compound & functional & ΔE for adatom–surface atom exchange [eV] \\
\hline
single Co atom adsorbed on Cu(100) at a biaxial strain of −1.5% & r2SCAN+rVV10 & -0.205 \\